Compound & Symmetry & Case & Theory & Remark & Result \\
\hline
m-hafnium dioxide & - & N$_\text{i}$-H$_\text{i}$ associate, net spin moment: 0 μB for charge 0, 1 μB for charge -1 & DD-r²SCAN & a lower electronic state was found; one charge is never the lowest (negative U); such values missed their lab check & E(q = 0, R$_{eq}$ of q = -1) − E(q = 0, R$_{eq}$ of q = 0) 3.03 eV; Huang–Rhys factor S for relaxation in charge state 0 from the geometry of charge state -1 52; effective phonon frequency ħΩ for charge state 0 in the 0/-1 configuration coordinate diagram 57 meV; effective phonon frequency ħΩ for charge state -1 in the 0/-1 configuration coordinate diagram 38 meV \\
4H-carborundum & - & Co$_\text{Si}$, at the h site of Si, total magnetic moment 0 μ_B for q = +1 and 1 μ_B for q = 0 & DD-r²SCAN & a lower electronic state was found; such values missed their lab check & E(q = +1, R$_{eq}$ of q = 0) − E(q = +1, R$_{eq}$ of q = +1) 0.44 eV; Huang–Rhys factor S for relaxation in charge state +1 from the geometry of charge state 0 6.4; effective phonon frequency ħΩ for charge state +1 in the +1/0 configuration coordinate diagram 63 meV; E(q = 0, R$_{eq}$ of q = +1) − E(q = 0, R$_{eq}$ of q = 0) 0.43 eV; Huang–Rhys factor S for relaxation in charge state 0 from the geometry of charge state +1 6.4; effective phonon frequency ħΩ for charge state 0 in the +1/0 configuration coordinate diagram 60 meV \\
alpha-quartz silicon dioxide & #154 & Re$_\text{Si}$, overall spin moment 4 μB when the defect charge is -1, 3 μB when it is -2, metastable arrangement when it is -2 & HSE06 hybrid DFT & the spin is unsure; such values missed their lab check & E(q = -1, R$_{eq}$ of q = -2) − E(q = -1, R$_{eq}$ of q = -1) 2.88 eV; E(q = -2, R$_{eq}$ of q = -1) − E(q = -2, R$_{eq}$ of q = -2) 1.23 eV \\
β-trisilicon tetranitride & - & Va$_\text{Si}$, net spin moment: 2 μB for charge 0, 1 μB for charge -1 & DD-r²SCAN & such values missed their lab check & E(q = 0, R$_{eq}$ of q = -1) − E(q = 0, R$_{eq}$ of q = 0) 0.90 eV; Huang–Rhys factor S for relaxation in charge state 0 from the geometry of charge state -1 11; effective phonon frequency ħΩ for charge state 0 in the 0/-1 configuration coordinate diagram 75 meV; E(q = -1, R$_{eq}$ of q = 0) − E(q = -1, R$_{eq}$ of q = -1) 0.93 eV; Huang–Rhys factor S for relaxation in charge state -1 from the geometry of charge state 0 10; effective phonon frequency ħΩ for charge state -1 in the 0/-1 configuration coordinate diagram 82 meV \\